Simulation summary

We ran PBEsol on monoclinic Ag2CdS3SeSn [Cm] and found that its shear modulus (Hill average) is 15.02 GPa, its Young's modulus (Hill average) is 41.54 GPa, its Poisson's ratio (Hill average) is 0.383, its longitudinal speed of sound in a polycrystal is 3.879 km/s, its transverse speed of sound in a polycrystal is 1.690 km/s and its elastic Debye temperature is 195.5 K. When orthorhombic cesium copper cadmium selenide CsCuCdSe2 [Cmme] is calculated with PET-OMat-S (machine-learned potential), the shear modulus (Hill average) is 6.15 GPa, the Young's modulus (Hill average) is 16.35 GPa, the Poisson's ratio (Hill average) is 0.329, the longitudinal speed of sound in a polycrystal is 2.205 km/s, the transverse speed of sound in a polycrystal is 1.114 km/s and the elastic Debye temperature is 118.0 K. We ran PBEsol on half-Heusler GaPtTa and found that its shear modulus (Hill average) is 75.25 GPa, its Young's modulus (Hill average) is 199.9 GPa, its elastic constant C11 is 260.7 GPa, its elastic constant C12 is 160.1 GPa and its elastic constant C44 is 98.62 GPa. When orthorhombic Sr-Ca-Pt-Zn compound SrCaPt2Zn [Imm2] is calculated with PET-OMat-S (machine-learned potential), the shear modulus (Hill average) is 30.50 GPa, the Young's modulus (Hill average) is 80.03 GPa, the Poisson's ratio (Hill average) is 0.312, the longitudinal speed of sound in a polycrystal is 3.623 km/s, the transverse speed of sound in a polycrystal is 1.894 km/s and the elastic Debye temperature is 222.5 K. When rhombohedral AuBa2FO2 [R-3m] is calculated with PBEsol, the shear modulus (Hill average) is 11.01 GPa, the Young's modulus (Hill average) is 30.65 GPa, the elastic constant C11 is 79.61 GPa, the elastic constant C12 is 56.74 GPa and the elastic constant C13 is 38.58 GPa. When SrCd2TeO6 [R-3] is calculated with MACE-MPA-0+D3(BJ) (machine-learned potential), the shear modulus (Hill average) is 51.63 GPa, the Young's modulus (Hill average) is 133.4 GPa, the elastic constant C11 is 195.3 GPa, the elastic constant C12 is 88.28 GPa, the elastic constant C13 is 60.53 GPa and the elastic constant C33 is 164.3 GPa. We ran SevenNet-0 (machine-learned potential) on monoclinic Ag5Ba2LaSSe5 [Cm] and found that its shear modulus (Hill average) is 14.81 GPa, its Young's modulus (Hill average) is 39.61 GPa, its Poisson's ratio (Hill average) is 0.337, its longitudinal speed of sound in a polycrystal is 3.138 km/s, its transverse speed of sound in a polycrystal is 1.555 km/s and its elastic Debye temperature is 173.8 K. We ran SevenNet-l3i5 (machine-learned potential) on Ta7Cr [Cmmm] and found that its shear modulus (Hill average) is 22.70 GPa, its Young's modulus (Hill average) is 65.55 GPa, its Poisson's ratio (Hill average) is 0.444, its longitudinal speed of sound in a polycrystal is 3.815 km/s, its transverse speed of sound in a polycrystal is 1.211 km/s and its elastic Debye temperature is 157.6 K. When Cu2CdSiS4 [I-42m] is calculated with PET-OMAD-S (machine-learned potential), the shear modulus (Hill average) is 29.04 GPa, the Young's modulus (Hill average) is 77.93 GPa, the elastic constant C11 is 109.8 GPa, the elastic constant C12 is 74.60 GPa, the elastic constant C13 is 69.03 GPa and the elastic constant C33 is 96.84 GPa. When tetragonal barium radium lead fluoride BaRa2PbF8 [P4/mmm] is calculated with PET-MAD-S 1.6 (machine-learned potential), the shear modulus (Hill average) is 23.44 GPa, the Young's modulus (Hill average) is 61.99 GPa, the highest zone-centre vibration of the computed cell is 284.1 cm⁻¹, the energy of mixing from BaRa3F8 and BaPb3F8 in the Pm-3m structure is -9.449 meV/atom, the Poisson's ratio (Hill average) is 0.322 and the longitudinal speed of sound in a polycrystal is 3.722 km/s. When Mo2NiRh [Cmmm] is calculated with PET-OMat-S (machine-learned potential), the shear modulus (Hill average) is 112.3 GPa, the Young's modulus (Hill average) is 292.0 GPa, the Poisson's ratio (Hill average) is 0.300, the longitudinal speed of sound in a polycrystal is 6.123 km/s, the transverse speed of sound in a polycrystal is 3.275 km/s and the elastic Debye temperature is 451.7 K. When rhombohedral Sc-Fe-Ir compound Sc2Fe3Ir [R-3m] is calculated with HSE06 (remark: doubtful), the shear modulus (Hill average) is 78.67 GPa, the Young's modulus (Hill average) is 197.0 GPa, the elastic constant C11 is 222.7 GPa, the elastic constant C12 is 79.70 GPa, the elastic constant C13 is 83.38 GPa and the elastic constant C33 is 256.0 GPa. When tetragonal Li5PSe [P4/mmm] is calculated with PBEsol, the shear modulus (Hill average) is 35.08 GPa, the Young's modulus (Hill average) is 81.42 GPa, the elastic constant C11 is 99.94 GPa, the elastic constant C12 is -3.55 GPa and the elastic constant C13 is 24.79 GPa. We ran SevenNet-0 (machine-learned potential) on trigonal N2OTi6 [P-31m] and found that its shear modulus (Hill average) is 49.95 GPa, its Young's modulus (Hill average) is 134.3 GPa, its elastic constant C11 is 264.4 GPa, its elastic constant C12 is 113.5 GPa, its elastic constant C13 is 74.41 GPa and its elastic constant C33 is 246.5 GPa. We ran SevenNet-l3i5 (machine-learned potential) on cubic P3Sc4Se [Pm-3m] and found that its shear modulus (Hill average) is 43.25 GPa, its Young's modulus (Hill average) is 113.9 GPa, its elastic constant C11 is 171.1 GPa, its elastic constant C12 is 69.87 GPa, its elastic constant C44 is 38.95 GPa and its Poisson's ratio (Hill average) is 0.317. We ran SevenNet-l3i5 (machine-learned potential) on orthorhombic scandium tantalum boride ScTaB2 [Amm2] and found that its shear modulus (Hill average) is 111.9 GPa, its Young's modulus (Hill average) is 276.6 GPa, its Poisson's ratio (Hill average) is 0.236, its longitudinal speed of sound in a polycrystal is 6.229 km/s, its transverse speed of sound in a polycrystal is 3.661 km/s and its elastic Debye temperature is 523.2 K. Experiment gives AlN (P63mc) a shear modulus of 127 GPa (typical polycrystalline ceramic, density 3.23 g/cm3) and a Young's modulus of 308 GPa (298 K). When cubic aluminum nitride AlN [F-43m] is calculated with r2SCAN, the shear modulus (Hill average) is 133.3 GPa, the Young's modulus (Hill average) is 330.7 GPa, the elastic constant C11 is 310.2 GPa, the elastic constant C12 is 163.4 GPa, the elastic constant C44 is 198.6 GPa and the highest zone-centre vibration of the computed cell is 729.1 cm⁻¹. We ran SevenNet-0 (machine-learned potential) on trigonal Ti-Mo-Ni-Zn compound TiMoNi2Zn2 [P-3m1] and found that its shear modulus (Hill average) is 37.89 GPa, its Young's modulus (Hill average) is 105.7 GPa, its elastic constant C11 is 234.2 GPa, its elastic constant C12 is 138.7 GPa, its elastic constant C13 is 120.1 GPa and its elastic constant C33 is 286.9 GPa. We ran PET-OMat-S (machine-learned potential) on BaLaCu2Ge2 [P-3m1] and found that its shear modulus (Hill average) is 19.52 GPa, its Young's modulus (Hill average) is 52.55 GPa, its elastic constant C11 is 90.59 GPa, its elastic constant C12 is 52.85 GPa, its elastic constant C13 is 43.69 GPa and its elastic constant C33 is 63.86 GPa. When rhombohedral magnesium cadmium zinc selenide MgCdZnSe3 [R3m] is calculated with SevenNet-l3i5+D3(BJ) (machine-learned potential), the shear modulus (Hill average) is 13.90 GPa, the Young's modulus (Hill average) is 38.23 GPa, the elastic constant C11 is 68.52 GPa, the elastic constant C12 is 42.25 GPa, the elastic constant C13 is 37.60 GPa and the elastic constant C33 is 90.53 GPa. When cubic Ca3F3N [Pm-3m] is calculated with PET-OMAD-S (machine-learned potential), the shear modulus (Hill average) is 61.69 GPa, the Young's modulus (Hill average) is 146.1 GPa, the elastic constant C11 is 180.2 GPa, the elastic constant C12 is 25.38 GPa, the elastic constant C44 is 52.97 GPa and the Poisson's ratio (Hill average) is 0.184. We ran MACE-MPA-0+D3(BJ) (machine-learned potential) on rhombohedral Sb4Se3 [R-3m] and found that its shear modulus (Hill average) is 17.72 GPa, its Young's modulus (Hill average) is 46.78 GPa, its elastic constant C11 is 75.19 GPa, its elastic constant C12 is 31.09 GPa, its elastic constant C13 is 33.64 GPa and its elastic constant C33 is 50.43 GPa. When monoclinic F4O2OsRb2 [C2/m] is calculated with SevenNet-l3i5 (machine-learned potential), the shear modulus (Hill average) is 9.29 GPa, the Young's modulus (Hill average) is 24.26 GPa, the Poisson's ratio (Hill average) is 0.306, the longitudinal speed of sound in a polycrystal is 2.580 km/s, the transverse speed of sound in a polycrystal is 1.364 km/s and the elastic Debye temperature is 175.4 K. We ran SevenNet-0 (machine-learned potential) on ScHfSnN [P-6m2] and found that its shear modulus (Hill average) is 43.80 GPa, its Young's modulus (Hill average) is 119.1 GPa, its elastic constant C11 is 216.7 GPa, its elastic constant C12 is 114.6 GPa, its elastic constant C13 is 115.3 GPa and its elastic constant C33 is 162.8 GPa. When rhombohedral strontium lutetium oxide Sr3Lu4O9 [R32] is calculated with MACE-MPA-0+D3(BJ) (machine-learned potential), the shear modulus (Hill average) is 59.00 GPa, the Young's modulus (Hill average) is 152.4 GPa, the elastic constant C11 is 217.9 GPa, the elastic constant C12 is 97.73 GPa, the elastic constant C13 is 57.87 GPa and the elastic constant C33 is 237.3 GPa. We ran PET-MAD-S 1.6 (machine-learned potential) on TiTaWAl [Pmmm] and found that its shear modulus (Hill average) is 65.78 GPa, its Young's modulus (Hill average) is 175.1 GPa, its Poisson's ratio (Hill average) is 0.331, its longitudinal speed of sound in a polycrystal is 4.816 km/s, its transverse speed of sound in a polycrystal is 2.421 km/s and its elastic Debye temperature is 319.0 K. When RbNaLiAs [R3m] is calculated with PBEsol, the shear modulus (Hill average) is 9.22 GPa, the Young's modulus (Hill average) is 23.15 GPa, the elastic constant C11 is 43.69 GPa, the elastic constant C12 is 9.76 GPa, the elastic constant C13 is 5.10 GPa and the elastic constant C33 is 22.77 GPa. We ran SevenNet-l3i5 (machine-learned potential) on monoclinic tin lead chloride SnPb3Cl8 [Cm] and found that its shear modulus (Hill average) is 6.98 GPa, its Young's modulus (Hill average) is 18.29 GPa, its highest zone-centre vibration of the computed cell is 199.1 cm⁻¹, its energy of mixing from PbCl2 and SnCl2 in the P21/m structure is 0.841 meV/atom, its Poisson's ratio (Hill average) is 0.311 and its longitudinal speed of sound in a polycrystal is 2.347 km/s. When triclinic AlOPSe3 [P1] is calculated with MACE-MPA-0+D3(BJ) (machine-learned potential), the shear modulus (Hill average) is 14.59 GPa, the Young's modulus (Hill average) is 36.90 GPa, the Poisson's ratio (Hill average) is 0.265, the longitudinal speed of sound in a polycrystal is 3.506 km/s, the transverse speed of sound in a polycrystal is 1.984 km/s and the elastic Debye temperature is 230.3 K. We ran PET-OMat-S+D3(BJ) (machine-learned potential) on monoclinic Al3As6BGaIn [Cm] and found that its shear modulus (Hill average) is 37.53 GPa, its Young's modulus (Hill average) is 96.06 GPa, its highest zone-centre vibration of the computed cell is 570.8 cm⁻¹, its energy of mixing from GaAl4BAs6 and GaIn4BAs6 in the Cm structure is 17.83 meV/atom, its Poisson's ratio (Hill average) is 0.280 and its Vickers hardness (empirical estimate) is 5.667 GPa. When Ca4PtPd [C2/m] is calculated with PET-OMat-S (machine-learned potential), the shear modulus (Hill average) is 4.60 GPa, the Young's modulus (Hill average) is 12.76 GPa, the Poisson's ratio (Hill average) is 0.386, the longitudinal speed of sound in a polycrystal is 2.518 km/s, the transverse speed of sound in a polycrystal is 1.084 km/s and the elastic Debye temperature is 114.1 K. We ran PET-OMat-S (machine-learned potential) on hexagonal La-Y-Pd-Al compound LaYPd4Al2 [P-6m2] and found that its shear modulus (Hill average) is 34.18 GPa, its Young's modulus (Hill average) is 91.29 GPa, its elastic constant C11 is 154.1 GPa, its elastic constant C12 is 84.37 GPa, its elastic constant C13 is 57.21 GPa and its elastic constant C33 is 133.9 GPa.